Simulation summary

Q: What does DFT-r2SCAN give for an O atom (bonded to 2 Ga and 1 Zn; 3.36 Å from the defect) at interstitial H (charge +1; as a hydroxyl; nearest metals Zn at 2.3 Å, Ga at 2.3 Å, Zn at 2.4 Å, Ga at 2.6 Å and Ga at 2.6 Å) in amorphous GaZnO_x (Ga/Zn = 1/1) (remark: not checked against measurements; a learned potential made the glass; without the cell's charged background, about 0.2 eV higher per unit of positive charge; with the core hole its sign may differ)?
A: The O 1s XPS binding energy shift (initial-state approximation) referenced to the mean of all O sites in the defect-free film is -0.43 eV and the defect-induced initial-state shift in the O 1s binding energy of the same atom is 0.10 eV.

Task: estimate the DFT-r2SCAN result for an O atom (bonded to 3 In and 1 Ga; 3.82 Å from the defect) at an O vacancy (charge 0; the missing O was bonded to 3 In; nearest metals In at 1.7 Å, In at 2.0 Å, In at 2.2 Å, In at 3.2 Å and In at 3.3 Å) in amorphous InGaO_x (In/Ga = 2/1) (remark: not checked against measurements; a learned potential made the glass; with the core hole its sign may differ).
Answer: O 1s XPS binding energy shift (initial-state approximation) referenced to the mean of all O sites in the defect-free film 0.04 eV and defect-induced initial-state shift in the O 1s binding energy of the same atom 0.00 eV

Task: estimate the DFT-r2SCAN result for an O atom (bonded to 4 Zn; 3.28 Å from the defect) at an O vacancy (charge +2; the missing O was bonded to 2 In and 2 Zn; nearest metals Zn at 2.3 Å, Zn at 2.3 Å, In at 2.7 Å, In at 3.0 Å and Zn at 3.0 Å) in amorphous InZnO_x (In/Zn = 1/2) (remark: not checked against measurements; a learned potential made the glass; without the cell's charged background, about 0.2 eV higher per unit of positive charge; with the core hole its sign may differ).
Answer: O 1s XPS binding energy shift (initial-state approximation) referenced to the mean of all O sites in the defect-free film -0.20 eV and defect-induced initial-state shift in the O 1s binding energy of the same atom -0.03 eV

Q: What does DFT-r2SCAN give for an O atom (bonded to 3 In and 1 Ga; 2.86 Å from the defect) at an O vacancy holding one H (charge +1; as H on metal; the missing O was bonded to 4 In; nearest metals In at 2.2 Å, In at 2.4 Å, In at 2.6 Å, In at 2.7 Å and Ga at 2.9 Å) in amorphous In-Ga oxide (In:Ga = 3:1) (remark: not checked against measurements; a learned potential made the glass; without the cell's charged background, about 0.2 eV higher per unit of positive charge; with the core hole its sign may differ)?
A: The O 1s XPS binding energy shift (initial-state approximation) referenced to the mean of all O sites in the defect-free film is 0.14 eV and the defect-induced initial-state shift in the O 1s binding energy of the same atom is -0.24 eV.

Q: What does DFT-r2SCAN give for an O atom (bonded to 1 In, 1 Ga and 1 Zn; 2.90 Å from the defect) at an O vacancy holding one H (charge +1; as H on metal; the missing O was bonded to 4 In; nearest metals In at 2.1 Å, In at 2.2 Å, In at 2.6 Å, In at 2.6 Å and In at 3.7 Å) in amorphous In-Ga-Zn-O (In:Ga:Zn = 3:1:1) (remark: not checked against measurements; a learned potential made the glass; without the cell's charged background, about 0.2 eV higher per unit of positive charge; with the core hole its sign may differ)?
A: The O 1s XPS binding energy shift (initial-state approximation) referenced to the mean of all O sites in the defect-free film is 0.02 eV and the defect-induced initial-state shift in the O 1s binding energy of the same atom is 0.28 eV.

Task: estimate the DFT-r2SCAN result for an O atom (bonded to 1 In and 3 Zn; 3.94 Å from the defect) at interstitial H (charge +1; as a hydroxyl; nearest metals Zn at 2.4 Å, Zn at 2.6 Å, In at 2.7 Å, In at 2.9 Å and In at 2.9 Å) in amorphous InZnO_x (In/Zn = 2/1) (remark: not checked against measurements; a learned potential made the glass; without the cell's charged background, about 0.2 eV higher per unit of positive charge; with the core hole its sign may differ).
Answer: O 1s XPS binding energy shift (initial-state approximation) referenced to the mean of all O sites in the defect-free film -0.20 eV and defect-induced initial-state shift in the O 1s binding energy of the same atom 0.14 eV

Q: What does DFT-r2SCAN give for an O atom (bonded to 3 In; 2.11 Å from the defect) at interstitial H (charge +1; as a hydroxyl; nearest metals In at 2.5 Å, In at 2.6 Å, In at 2.7 Å, In at 2.8 Å and In at 3.2 Å) in amorphous InZnO_x (In/Zn = 5/1) (remark: not checked against measurements; a learned potential made the glass; without the cell's charged background, about 0.2 eV higher per unit of positive charge; with the core hole its sign may differ)?
A: The O 1s XPS binding energy shift (initial-state approximation) referenced to the mean of all O sites in the defect-free film is 0.00 eV and the defect-induced initial-state shift in the O 1s binding energy of the same atom is 0.20 eV.

Task: estimate the DFT-r2SCAN result for an O atom (bonded to 2 In and 2 Ga; to 2 In, 1 Ga and 1 Zn without the defect; 3.94 Å from the defect) at an O vacancy with one H 3.0 Å away (charge -1; as H on metal; the missing O was bonded to 1 In, 1 Ga and 1 Zn; the metals nearest to the vacant site are Zn at 1.6 Å, In at 2.0 Å, Ga at 2.5 Å, Zn at 3.1 Å and Zn at 3.5 Å) in InGaZnO4 quenched into the amorphous state at 270 K ps⁻¹ (remark: not checked against measurements; a learned potential made the glass; it may ionize in a larger cell; metals trap two of the electrons, and in HSE06 such forms are almost never as stable as charge +1; includes a lasting rearrangement of the glass; without the cell's charged background, about 0.2 eV higher per unit of positive charge; with the core hole its sign may differ).
Answer: O 1s XPS binding energy shift (initial-state approximation) referenced to the mean of all O sites in the defect-free film 0.01 eV and defect-induced initial-state shift in the O 1s binding energy of the same atom 0.34 eV

Q: What does DFT-r2SCAN give for an O atom (neighbours Ga at 1.78 Å (which has 4 O), Ga at 1.79 Å (4 O); 3.26 Å from the defect) at an O vacancy (charge 0; the missing O was bonded to 1 In and 2 Ga; nearest metals Ga at 1.4 Å, In at 2.0 Å, Ga at 2.7 Å, Ga at 2.9 Å and Ga at 3.3 Å) in amorphous InGaO_x (In/Ga = 1/5) (remark: not checked against measurements; a learned potential made the glass; with the core hole its sign may differ)?
A: The O 1s XPS binding energy shift (initial-state approximation) referenced to the mean of all O sites in the defect-free film is -1.00 eV and the defect-induced initial-state shift in the O 1s binding energy of the same atom is -0.97 eV.

Q: What does DFT-r2SCAN give for an O atom (of a hydroxyl; neighbours Zn at 2.01 Å (which has 4 O), Zn at 2.03 Å (3 O), Zn at 2.06 Å (4 O); H at 0.980 Å; 0.98 Å from the defect) at interstitial H (charge -1; as a hydroxyl; nearest metals Zn at 2.4 Å, Zn at 2.5 Å, Zn at 2.5 Å, Zn at 2.6 Å and Ga at 2.8 Å) in amorphous GaZnO_x (Ga/Zn = 1/5) (remark: not checked against measurements; a learned potential made the glass; metals trap two of the electrons, and in HSE06 such forms are almost never as stable as charge +1; includes a lasting rearrangement of the glass; without the cell's charged background, about 0.2 eV higher per unit of positive charge; with the core hole its sign may differ)?
A: The O 1s XPS binding energy shift (initial-state approximation) referenced to the mean of all O sites in the defect-free film is 0.81 eV and the defect-induced initial-state shift in the O 1s binding energy of the same atom is 1.10 eV.

Q: What does DFT-r2SCAN give for an O atom (bonded to 1 In and 3 Ga; 2.59 Å from the defect) at interstitial H (charge -1; as H on metal; nearest metals Ga at 1.5 Å, Ga at 1.9 Å, Ga at 2.8 Å, In at 3.0 Å and Ga at 3.1 Å) in amorphous InGaO_x (In/Ga = 1/2) (remark: not checked against measurements; a learned potential made the glass; usually not the lowest form at this charge; without the cell's charged background, about 0.2 eV higher per unit of positive charge; with the core hole its sign may differ)?
A: The O 1s XPS binding energy shift (initial-state approximation) referenced to the mean of all O sites in the defect-free film is 0.72 eV and the defect-induced initial-state shift in the O 1s binding energy of the same atom is 0.01 eV.

Q: What does DFT-r2SCAN give for an O atom (bonded to 3 Ga; 3.90 Å from the defect) at interstitial H (charge -1; as H on metal; nearest metals Ga at 1.6 Å, Ga at 1.8 Å, Ga at 3.3 Å, Ga at 3.3 Å and Ga at 3.4 Å) in am-Ga2O3 (remark: not checked against measurements; a learned potential made the glass; usually not the lowest form at this charge; without the cell's charged background, about 0.2 eV higher per unit of positive charge; with the core hole its sign may differ)?
A: The O 1s XPS binding energy shift (initial-state approximation) referenced to the mean of all O sites in the defect-free film is -0.05 eV and the defect-induced initial-state shift in the O 1s binding energy of the same atom is 0.12 eV.

Task: estimate the DFT-r2SCAN result for an O atom (bonded to 1 In and 3 Zn; 3.46 Å from the defect) at interstitial H (charge -1; as a hydroxyl; nearest metals Zn at 2.4 Å, In at 2.5 Å, Zn at 2.6 Å, Zn at 3.0 Å and In at 3.0 Å) in amorphous In-Ga-Zn-O (In:Ga:Zn = 2:1:2) (remark: not checked against measurements; a learned potential made the glass; it may ionize in a larger cell; metals trap two of the electrons, and in HSE06 such forms are almost never as stable as charge +1; includes a lasting rearrangement of the glass; without the cell's charged background, about 0.2 eV higher per unit of positive charge; with the core hole its sign may differ).
Answer: O 1s XPS binding energy shift (initial-state approximation) referenced to the mean of all O sites in the defect-free film -0.34 eV and defect-induced initial-state shift in the O 1s binding energy of the same atom 0.08 eV

Task: estimate the DFT-r2SCAN result for an O atom (bonded to 1 Ga and 3 Zn; 3.06 Å from the defect) at interstitial H (charge -1; as H on metal; nearest metals Zn at 1.6 Å, Ga at 2.9 Å, Zn at 3.0 Å, Zn at 3.2 Å and Ga at 3.4 Å) in amorphous Ga-Zn oxide (Ga:Zn = 1:2) (remark: not checked against measurements; a learned potential made the glass; usually not the lowest form at this charge; without the cell's charged background, about 0.2 eV higher per unit of positive charge; with the core hole its sign may differ).
Answer: O 1s XPS binding energy shift (initial-state approximation) referenced to the mean of all O sites in the defect-free film -0.12 eV and defect-induced initial-state shift in the O 1s binding energy of the same atom -0.31 eV

Task: estimate the DFT-r2SCAN result for an O atom (bonded to 4 Zn; 3.34 Å from the defect) at an O vacancy with one H 2.2 Å away (charge -1; as H on metal; the missing O was bonded to 2 In and 1 Zn; the metals nearest to the vacant site are Zn at 1.7 Å, In at 1.7 Å, In at 1.9 Å, Zn at 3.1 Å and Zn at 3.5 Å) in amorphous In-Zn oxide (In:Zn = 1:1) (remark: not checked against measurements; a learned potential made the glass; it may ionize in a larger cell; metals trap two of the electrons, and in HSE06 such forms are almost never as stable as charge +1; without the cell's charged background, about 0.2 eV higher per unit of positive charge; with the core hole its sign may differ).
Answer: O 1s XPS binding energy shift (initial-state approximation) referenced to the mean of all O sites in the defect-free film 0.20 eV and defect-induced initial-state shift in the O 1s binding energy of the same atom -0.05 eV

Q: What does DFT-r2SCAN give for an O atom (of a hydroxyl; neighbours Zn at 2.03 Å (which has 4 O), In at 2.22 Å (5 O), Ga at 2.27 Å (5 O); H at 0.975 Å; 0.98 Å from the defect) at interstitial H (charge +1; as a hydroxyl; nearest metals Zn at 2.2 Å, Zn at 2.4 Å, In at 2.6 Å, Zn at 2.6 Å and Ga at 2.9 Å) in amorphous In-Ga-Zn-O (In:Ga:Zn = 1:3:2) (remark: not checked against measurements; a learned potential made the glass; without the cell's charged background, about 0.2 eV higher per unit of positive charge; with the core hole its sign may differ)?
A: The O 1s XPS binding energy shift (initial-state approximation) referenced to the mean of all O sites in the defect-free film is 0.62 eV and the defect-induced initial-state shift in the O 1s binding energy of the same atom is 0.65 eV.